First-principles data

- Tl₃OF (space group P2₁/m, No. 11): r2SCAN+rVV10 E_above_hull 103 meV/atom, E_coh 3.22 eV/atom, mass density 8.86 g/cm3, formation enthalpy with spin-orbit coupling -0.985 eV/atom